DFT results

Task: estimate the transition-state theory on optB88-vdW//r2SCAN+rVV10 result for the reaction Cl* + SiMe3(NMe2) → NMe2* + SiMe3Cl (SiMe3(NMe2) = (dimethylamino)trimethylsilane) on β-Si3N4(0001) surface with 6.0 Cl atoms and 6.0 NH groups per nm² (at a gas pressure of 10 Pa, in a 1.50 nm² simulation cell) (remark: r2SCAN+rVV10 missed its lab check on sticking probabilities; the saddle covers only part of the step).
Answer: log10 of the net turnover frequency in s⁻¹ at 150 °C, neglecting competing reactions -41.2, log10 of the net turnover frequency in s⁻¹ at 250 °C, neglecting competing reactions -34.1, log10 of the net turnover frequency in s⁻¹ at 350 °C, neglecting competing reactions -29.4 and log10 of the net turnover frequency in s⁻¹ at 450 °C, neglecting competing reactions -25.9

Q: What does transition-state theory on optB88-vdW//r2SCAN+rVV10 give for the reaction Hf(NMe2)4 → HfC8H24N4(H)* (in which the surface's O-H bond parts, with what it took from the surface in brackets; Hf(NMe2)4 = tetrakis(dimethylamido)hafnium) at a full inhibitor layer of trimethoxy(phenyl)silane (bound by SiPh(OMe)3 + H* → SiC8H11O2* + CH4O; 2.5 per nm²), less one molecule per cell, on a-HfO2 slab with 6.7 surface OH per nm² (at a gas pressure of 10 Pa, in a 1.19 nm² simulation cell) (remark: not checked against measurements; a product has no bond to the surface, and might desorb; one patch of a glass that a learned potential made; the product can fall back, so it assumes a further step that takes 1 s; the reference layer relaxed to a lower form; with estimated vibrations)?
A: The log10 of the net turnover frequency in s⁻¹ at 150 °C, neglecting competing reactions is -13.0, the log10 of the net turnover frequency in s⁻¹ at 250 °C, neglecting competing reactions is -14.5 and the log10 of the net turnover frequency in s⁻¹ at 350 °C, neglecting competing reactions is -15.5.

Task: estimate the transition-state theory on r2SCAN+rVV10 result for the reaction O-[C3H9Si]* + AlMe3 → O-AlMe2* + [C3H9Si]Me (AlMe3 = trimethylaluminium) at a full inhibitor layer of (dimethylamino)trimethylsilane (bound by SiMe3(NMe2) + H* → SiC3H9* + C2H7N; 2.8 per nm²) on a-SiO2 slab with 4.1 surface OH per nm² (at a gas pressure of 10 Pa, in a 1.45 nm² simulation cell) (remark: not checked against measurements; one patch of a glass that a learned potential made; the slab has a lower form; with estimated vibrations).
Answer: log10 of the net turnover frequency in s⁻¹ at 150 °C, neglecting competing reactions -18.1, log10 of the net turnover frequency in s⁻¹ at 250 °C, neglecting competing reactions -15.3 and log10 of the net turnover frequency in s⁻¹ at 350 °C, neglecting competing reactions -13.4

Task: estimate the transition-state theory on optB88-vdW//r2SCAN+rVV10 result for the reaction Mo(cht)(CO)3 → Mo(cht)(CO)2* + CO (Mo(cht)(CO)3 = tricarbonyl(cycloheptatriene)molybdenum) at a full inhibitor layer of acetic acid (bound by AcOH + OH* → C2H3O2* + H2O; 5.4 per nm²), less one molecule per cell, on amorphous Al2O3 with 7.2 OH per nm² (1.11 nm² cell, gas at 10 Pa) (remark: not checked against measurements; a spectator ligand has slipped on or left its metal; one patch of a glass that a learned potential made; the reference layer relaxed to a lower form; the slab has a lower form; with estimated vibrations).
Answer: log10 of the net turnover frequency in s⁻¹ at 150 °C, neglecting competing reactions -22.5, log10 of the net turnover frequency in s⁻¹ at 250 °C, neglecting competing reactions -18.6 and log10 of the net turnover frequency in s⁻¹ at 350 °C, neglecting competing reactions -16.0

Q: What does transition-state theory on optB88-vdW//r2SCAN+rVV10 give for the reaction Ru(dmbd)(CO)3 → C9H9O3Ru* + H* (by C-H scission; Ru(dmbd)(CO)3 = tricarbonyl(2,3-dimethylbutadiene)ruthenium) at a full inhibitor layer of 3-hexyne (bound by hexyne → C6H9* + ½ H2; 3.2 per nm²) on bare ruthenium(0001) (at a gas pressure of 10 Pa, in a 1.57 nm² simulation cell) (remark: not checked against measurements; a product has no bond to the surface, and might desorb; assumes that the H is carried off; the inhibitors move aside, over an unknown barrier; with estimated vibrations)?
A: The log10 of the net turnover frequency in s⁻¹ at 150 °C, neglecting competing reactions is -21.3, the log10 of the net turnover frequency in s⁻¹ at 250 °C, neglecting competing reactions is -17.8 and the log10 of the net turnover frequency in s⁻¹ at 350 °C, neglecting competing reactions is -15.3.

Q: What does transition-state theory on r2SCAN+rVV10 give for the reaction [C4H9O3P]H* + MoCl5 → [C4H9O3P]MoCl4* + HCl at a full inhibitor layer of butylphosphonic acid (bound by BuPO3H2 → PC4H10O3* + ½ H2; 5.6 per nm²) on TiN (100), bare (at a gas pressure of 10 Pa, in a 1.78 nm² simulation cell) (remark: not checked against measurements; from a constrained structure, not a true saddle; the adsorbed precursor is ionized, so this holds only at about one per cell; the final products' energy is unknown; with estimated vibrations)?
A: The log10 of the net turnover frequency in s⁻¹ at 250 °C, neglecting competing reactions is -49.1, the log10 of the net turnover frequency in s⁻¹ at 400 °C, neglecting competing reactions is -38.7 and the log10 of the net turnover frequency in s⁻¹ at 550 °C, neglecting competing reactions is -32.0.

Task: estimate the transition-state theory on HSE06-D3(BJ)//r2SCAN+rVV10 result for the reaction OH* + aniline → NHPh* + H2O on hydroxylated m-ZrO2(-111) surface (4.5 bridging OH/nm²) (at a gas pressure of 10 Pa, in a 1.33 nm² simulation cell) (remark: r2SCAN+rVV10 missed its lab check on sticking probabilities; includes a rearrangement of the surface).
Answer: log10 of the net turnover frequency in s⁻¹ at 150 °C, neglecting competing reactions -1.4, log10 of the net turnover frequency in s⁻¹ at 250 °C, neglecting competing reactions 2.0, log10 of the net turnover frequency in s⁻¹ at 350 °C, neglecting competing reactions 4.0 and log10 of the net turnover frequency in s⁻¹ at 450 °C, neglecting competing reactions 4.1

Q: What does transition-state theory on optB88-vdW//r2SCAN+rVV10 give for the reaction [C5H7O2]* + Mo(cht)(CO)3 → [C5H7O2]Mo(cht)(CO)2* + CO (Mo(cht)(CO)3 = tricarbonyl(cycloheptatriene)molybdenum) at a full inhibitor layer of acetylacetone (enol) (bound by Hacac → C5H7O2* + ½ H2; 2.7 per nm²) on bare tungsten(110) (at a gas pressure of 10 Pa, in a 1.48 nm² simulation cell) (remark: not checked against measurements; a spectator ligand has slipped on or left its metal; from a constrained structure, not a true saddle; the product can fall back, so it assumes a further step that takes 1 s; with estimated vibrations)?
A: The log10 of the net turnover frequency in s⁻¹ at 150 °C, neglecting competing reactions is -24.6, the log10 of the net turnover frequency in s⁻¹ at 250 °C, neglecting competing reactions is -20.8 and the log10 of the net turnover frequency in s⁻¹ at 350 °C, neglecting competing reactions is -18.2.

Task: estimate the transition-state theory on r2SCAN+rVV10 result for the reaction Mo(CO)6 → Mo(CO)5* + CO* on bare molybdenum(110) (at a gas pressure of 10 Pa, in a 1.12 nm² simulation cell) (remark: this method missed its lab check on sticking probabilities; a higher saddle may lie on the way; the adsorbed molecule has a nearly broken bond).
Answer: log10 of the net turnover frequency in s⁻¹ at 150 °C, neglecting competing reactions 4.2, log10 of the net turnover frequency in s⁻¹ at 250 °C, neglecting competing reactions 4.1, log10 of the net turnover frequency in s⁻¹ at 350 °C, neglecting competing reactions 4.1 and log10 of the net turnover frequency in s⁻¹ at 450 °C, neglecting competing reactions 4.0